Computed values

Formula  Case  Method  Remark  Result
polar Pca2₁ HfO2 with cation-site fractions of 3.12% Si and 3.12% Sn  at zero stress, single quasirandom Hf30SiSnO64 supercell without domain walls, tensor axes: 1 long axis, 3 along P (P = 0 in fluorite)  HSE06  not checked against measurements  piezoelectric constant e33 -1.82 C/m²; piezoelectric constant e31 -2.84 C/m²; piezoelectric constant e32 -1.64 C/m²; piezoelectric constant e15 -0.60 C/m²; piezoelectric constant e24 0.62 C/m²
Ce-substituted Pca2₁ Hf0.5Zr0.5O2, 12.5% of cation sites  Hf14Zr14Ce4O64 SQS (one configuration), (111) film, in-plane strain +2% biaxial, single domain, long axis labelled 1, polarization axis labelled 3 with its sense taken from the fluorite parent  r²SCAN  not checked against measurements  piezoelectric constant e33 -1.54 C/m²; piezoelectric constant e31 -2.98 C/m²; piezoelectric constant e32 -1.88 C/m²; piezoelectric constant e15 -0.47 C/m²; piezoelectric constant e24 0.61 C/m²
polar Pca2₁ phase of ZrO2 with 3.12 cat.% Ca and compensating vacancies on 1.56% of O sites  Zr31CaO63 SQS (one configuration), (111) film, in-plane strain 0% biaxial, single domain, long axis labelled 1, polarization axis labelled 3 with its sense taken from the fluorite parent  LDA  not checked against measurements  piezoelectric constant e33 -1.62 C/m²; piezoelectric constant e31 -0.83 C/m²; piezoelectric constant e32 -1.68 C/m²; piezoelectric constant e15 -0.12 C/m²; piezoelectric constant e24 0.75 C/m²
polar orthorhombic (Pca21) Hf0.5Zr0.5O2 with Dy on 12.5% of the cation sites and compensating vacancies on 3.12% of the O sites  stress-free, one quasi-random Hf14Zr14Dy4O62 cell, single domain, axis 1 the long one and 3 along the polarization as counted from fluorite  HSE06  not checked against measurements; functionals disagree widely  piezoelectric constant e33 -0.50 C/m²
orthorhombic Pca2_1 ZrO2 doped with Ge on 3.12% of the cation sites, with uncompensated vacancies on 1.56% of the O sites  at zero stress, single quasirandom Zr31GeO63 supercell without domain walls, tensor axes: 1 long axis, 3 along P (P = 0 in fluorite)  r2SCAN+rVV10  not checked against measurements  piezoelectric constant e33 -1.70 C/m²; piezoelectric constant e31 -1.68 C/m²; piezoelectric constant e32 -1.96 C/m²; piezoelectric constant e15 -0.39 C/m²; piezoelectric constant e24 0.71 C/m²
polar orthorhombic (Pca21) HfO2 with Ce on 6.25% of the cation sites  (111) film at +2% biaxial strain, one quasi-random Hf30Ce2O64 cell, single domain, axis 1 the long one and 3 along the polarization as counted from fluorite  LDA  not checked against measurements  piezoelectric constant e33 -1.39 C/m²; piezoelectric constant e31 -1.79 C/m²; piezoelectric constant e32 -1.45 C/m²; piezoelectric constant e15 -0.25 C/m²; piezoelectric constant e24 0.74 C/m²
Ga-doped wurtzite Al0.67Sc0.33N with Ga on 8.33% of cation sites  (0001)-oriented film at -1% biaxial strain, single Al28Sc16Ga4N48 special quasirandom structure, monodomain  LDA  not checked against measurements  piezoelectric constant e33 2.34 C/m²; piezoelectric constant e31 -0.80 C/m²; piezoelectric constant e15 -0.34 C/m²; piezoelectric constant e31,f of a clamped film -2.31 C/m²
B-doped wurtzite AlN with B on 4.17% of cation sites  (0001)-oriented film at +1% biaxial strain, single Al46B2N48 special quasirandom structure, monodomain  r2SCAN+rVV10  not checked against measurements  piezoelectric constant e33 1.67 C/m²; piezoelectric constant e31 -0.51 C/m²; piezoelectric constant e15 -0.19 C/m²; piezoelectric constant e31,f of a clamped film -1.01 C/m²
Hf0.5Zr0.5O2, polar orthorhombic Pca21 structure, O sublattice 1.56% vacant with no charge compensation  Hf16Zr16O63 SQS (one configuration), (111) film, in-plane strain 0% biaxial, single domain, long axis labelled 1, polarization axis labelled 3 with its sense taken from the fluorite parent  r2SCAN+rVV10  not checked against measurements  piezoelectric constant e33 -1.68 C/m²; piezoelectric constant e31 -1.52 C/m²; piezoelectric constant e32 -1.62 C/m²; piezoelectric constant e15 -0.22 C/m²; piezoelectric constant e24 0.68 C/m²
polar Pca2₁ phase of ZrO2 with 6.25 cat.% La and compensating vacancies on 1.56% of O sites  Zr30La2O63 SQS (one configuration), (001) film, in-plane strain -3% biaxial, single domain, long axis labelled 1, polarization axis labelled 3 with its sense taken from the fluorite parent  LDA  not checked against measurements; functionals disagree widely  piezoelectric constant e33 -0.94 C/m²
polar Pca2₁ phase of ZrO2 with 18.8 cat.% Yb and compensating vacancies on 4.69% of O sites  at zero stress, single quasirandom Zr26Yb6O61 supercell without domain walls, tensor axes: 1 long axis, 3 along P (P = 0 in fluorite)  LDA  not checked against measurements; the polar phase is strongly distorted; functionals disagree widely  piezoelectric constant e33 -0.24 C/m²
polar orthorhombic (Pca21) Hf0.5Zr0.5O2 with Al on 6.25% of the cation sites, Sc on 6.25% of the cation sites and compensating vacancies on 3.12% of the O sites  stress-free, one quasi-random Hf14Zr14Al2Sc2O62 cell, single domain, axis 1 the long one and 3 along the polarization as counted from fluorite  PBEsol  not checked against measurements; a more distorted form of the stress-free polar phase is lower  piezoelectric constant e33 -1.95 C/m²; piezoelectric constant e31 -1.69 C/m²; piezoelectric constant e32 -2.09 C/m²; piezoelectric constant e15 -0.35 C/m²; piezoelectric constant e24 0.91 C/m²
Ca-doped wurtzite ZnO with Ca on 25% of cation sites  (0001)-oriented film at -1% biaxial strain, single Zn36Ca12O48 special quasirandom structure, monodomain  PBEsol  not checked against measurements  piezoelectric constant e33 1.48 C/m²; piezoelectric constant e31 -0.65 C/m²; piezoelectric constant e15 -0.47 C/m²; piezoelectric constant e31,f of a clamped film -1.63 C/m²
Ti-substituted Pca2₁ Hf0.5Zr0.5O2, 12.5% of cation sites  at zero stress, single quasirandom Hf14Zr14Ti4O64 supercell without domain walls, tensor axes: 1 long axis, 3 along P (P = 0 in fluorite)  PBEsol  not checked against measurements; functionals disagree widely  piezoelectric constant e33 -2.06 C/m²
(Mg, Sn)-codoped w-GaN with Mg on 8.33% and Sn on 8.33% of cation sites  cell and ions relaxed to zero stress, one Ga40Mg4Sn4N48 SQS cell, single ferroelectric domain  PBEsol  not checked against measurements  piezoelectric constant e33 0.94 C/m²; piezoelectric constant e31 -0.48 C/m²; piezoelectric constant e15 -0.33 C/m²; piezoelectric constant e31,f of a clamped film -0.74 C/m²
polar Pca2₁ phase of Hf0.5Zr0.5O2 with 3.12 cat.% Mn and compensating vacancies on 1.56% of O sites  at zero stress, single quasirandom Zr16Hf15MnO63 supercell without domain walls, tensor axes: 1 long axis, 3 along P (P = 0 in fluorite)  r2SCAN+rVV10  not checked against measurements  piezoelectric constant e33 -1.35 C/m²; piezoelectric constant e31 -1.41 C/m²; piezoelectric constant e32 -1.60 C/m²; piezoelectric constant e15 -0.21 C/m²; piezoelectric constant e24 0.66 C/m²